{"formula": "beta-gallium sesquioxide", "sg": "C2/m", "case": "nearest-neighbor Li_Ga–H_i pair, charge +1, spin 1, on the Ga site with 4 O at a mean 1.84 Å, about Cs symmetry", "xc": "DD-PBE0 on HSE06 geometries", "N↑ − N↓ summed over all Ga atoms [electrons]": -0.04, "N↑ − N↓ summed over all H atoms [electrons]": 0.00, "N↑ − N↓ summed over all Li atoms [electrons]": -0.01, "N↑ − N↓ summed over all O atoms [electrons]": 2.05}
{"formula": "zinc blende gallium monophosphide", "sg": "F-43m", "case": "nearest-neighbor O_P–Te_P pair, spin-1/2 center with charge +1 and roughly C1 symmetry", "xc": "HSE", "remark": "this charge is never the stable one", "N↑ − N↓ summed over all Ga atoms [electrons]": 0.61, "N↑ − N↓ summed over all O atoms [electrons]": 0.10, "N↑ − N↓ summed over all P atoms [electrons]": 0.29, "N↑ − N↓ summed over all Te atoms [electrons]": 0.01}
{"formula": "wurtzite GaN", "sg": "P63mc", "case": "Li on Ga's site next to Si on Ga's site, charge +1, spin 1, about C1 symmetry", "xc": "HSE", "N↑ − N↓ summed over all Ga atoms [electrons]": -0.04, "N↑ − N↓ summed over all Li atoms [electrons]": 0.06, "N↑ − N↓ summed over all N atoms [electrons]": 1.98, "N↑ − N↓ summed over all Si atoms [electrons]": 0.00}